Computed values

Task: estimate the HSE06 result for Ti3MoIr2 (Cmmm).
Answer: density of states within about 0.2 eV of the Fermi level 0.201 states/eV per atom

Task: estimate the PBEsol result for ordered Hf₀.₇₅Ti₀.₂₅O₂ (C2/m) (-2.4% biaxial strain in the (001) plane).
Answer: static dielectric constant 55.8

In experiments on unstrained ZnS (zincblende, F-43m), the band gap is 3.8 eV (direct).
Task: estimate the HSE06 result for zinc-blende ZnS (+2% biaxial strain in the (110) plane).
Answer: theoretical band gap 3.13 eV

Task: estimate the r2SCAN+D3(BJ) result for ZrTe₂S (P2₁/m) (on the lattice of TiTe2S).
Answer: density of states within about 0.2 eV of the Fermi level 0.191 states/eV per atom

Task: estimate the PBEsol result for ScBiS₃ (R3c).
Answer: elastic constant C13 49.66 GPa, elastic constant C33 82.06 GPa, elastic constant C44 31.00 GPa, Poisson's ratio (Hill average) 0.334, longitudinal speed of sound in a polycrystal 4.480 km/s and transverse speed of sound in a polycrystal 2.239 km/s

Task: estimate the HSE06 result for AgAl3P2Se2 (P-4m2).
Answer: theoretical band gap 2.22 eV

Task: estimate the HSE06 result for WMnFeAl (F-43m) (+2% biaxial strain in the (001) plane) (remark: doubtful).
Answer: theoretical band gap 0.24 eV

Q: What does r2SCAN+D3(BJ) give for NaMg₂AlS₄ (I-42m) (-1.2% biaxial strain in the (100) plane)?
A: The static dielectric constant is 6.3.

Q: What does r²SCAN give for BiAsTa2O8 (P-1)?
A: The mean electronic relative permittivity is 4.987 and the long-wavelength refractive index (mean over directions) is 2.233.

Task: estimate the PET-OMAD-S (machine-learned potential) result for In₂Al₂NSb₃ (P-4m2).
Answer: formation energy 0.08 eV per atom

Task: estimate the HSE12s result for ZnYAl4 (P-3m1).
Answer: theoretical band gap 0.00 eV

Q: What does HSE06 give for Ca₂HfZrAs₄ (P2/m)?
A: The elastic Debye temperature is 349.4 K.

Q: What does r²SCAN give for Y₃Hg₂Ga (P4/mmm) (on the lattice of Y3Au2Ga) (remark: without LO-TO splitting)?
A: The highest zone-center phonon is 171 cm⁻¹.

Task: estimate the MACE-MPA-0 (machine-learned potential) result for InAl₃N₂P₂ (P3m1).
Answer: bulk modulus 99 GPa

Q: What does PBEsol give for ScAg₂Al₃ (P6/mmm)?
A: The bulk modulus is 101 GPa.

Task: estimate the HSE06 result for HfNiP (P-6m2) (+1.2% biaxial strain in the (0001) plane).
Answer: volume 14.5 Å³ per atom

Task: estimate the r²SCAN result for Mg2Ni3Si (R-3m).
Answer: volume 12.9 Å³ per atom

Task: estimate the LDA result for double perovskite Ba₂MgTeO₆ (remark: doubtful: it includes the strain energy of another functional's geometry).
Answer: formation energy -2.67 eV per atom

Q: What does r²SCAN give for Cd₆Te₅Se (Cm) (+2.25% biaxial strain in the (010) plane, other dimensions held) (remark: without LO-TO splitting)?
A: The highest zone-center phonon is 159 cm⁻¹.

Task: estimate the HSE06 result for Y₂NBi (P4/nmm) (+2% biaxial strain in the (110) plane).
Answer: lowest optical phonon at the zone centre (negative if imaginary) 46.92 cm⁻¹

Q: What does AM05 give for copper disulfide (Pnnm)?
A: The density of states within about 0.2 eV of the Fermi level is 0.416 states/eV per atom.

Task: estimate the SevenNet-l3i5 (machine-learned potential) result for Mg4Zn3Ga (P4/mmm).
Answer: lowest optical phonon at the zone centre (negative if imaginary) 54.24 cm⁻¹

Task: estimate the WC result for In₂BiTe (R-3m).
Answer: density of states within about 0.2 eV of the Fermi level 0.392 states/eV per atom and mean Fermi velocity 9.634 10⁵ m/s

Q: What does r²SCAN give for AuCuF₆ (R-3) (remark: doubtful: the gap is so narrow that the bands may be crossed or inverted)?
A: The theoretical band gap is 0.10 eV.